Computed values

Formula  Space group  System  Functional  Calculated band-gap energy [eV]  experiment
ordered Si<sub>2.5</sub>Ge<sub>0.5</sub>N<sub>4</sub>  Pm  +1.5% biaxial strain parallel to (001)  MS2  4.10  -
NiSnO<sub>3</sub>  R3c  -  HSE06  2.94  -
MgB<sub>2</sub>H<sub>8</sub>  P-3m1  -  PBE0@PBE  6.84  -
PtSe<sub>2</sub>  -  two-dimensional (2D) nanosheet, -2.4% in-plane uniaxial strain perpendicular to the shortest lattice vector  PBE  1.20  -
W3MoSe8  P-6m2  -3% biaxial strain in the (0001) plane, other dimensions held  PBE+D3(BJ)  0.78  -
rock-salt NaBr  Fm-3m  -  PBE+D3(BJ)  4.15  band gap = 7.5 eV (NaCl structure, approximate value)
In<sub>2</sub>ScGaO<sub>6</sub>  P-6m2  in the In<sub>2</sub>ScAlO<sub>6</sub> lattice  HSE06  3.73  -
KBiO<sub>2</sub>  R-3m  -  revPBE+D3(BJ)  1.02  -
GeSnO2  Cmc21  on the lattice of CdSnO2  HSE06@PBE  2.09  -
ordered WS<sub>1.5</sub>Se<sub>0.5</sub>  -  two-dimensional (2D) nanosheet, uniaxial ε = +1% along the shortest lattice translation  LDA  1.70  -
Ge<sub>2</sub>Si  C2/m  4 GPa  HSE06@PBE  1.01  -
NbVSi<sub>4</sub>  F222  2.5 GPa  r2SCAN+rVV10  0.00  -